Within HISS, a C_P center in Ga2AlN2P (P63mc, #186) (1 in 6) is found to have a density of states within about 0.4 eV of the Fermi level of 0.049 states/eV per atom.
An As_Sn center in Ca2Pd4SnSi3 (P-4m2, #115) (1 in 4) was studied in r2SCAN+rVV10, where its density of states within about 0.4 eV of the Fermi level equals 0.447 states/eV per atom.
Zn4InPbSi2As8 (Amm2, #38) was studied in PBEsol, where its density of states within about 0.4 eV of the Fermi level equals 0.304 states/eV per atom and its energy of mixing from Zn2InSiAs4 and Zn2PbSiAs4 in the I-42m structure equals -1.169 meV/atom.
Within r2SCAN+D3(BJ)-ATM, W2TiMoSe8 (Cm, #8) is found to have a density of states within about 0.4 eV of the Fermi level of 0.288 states/eV per atom.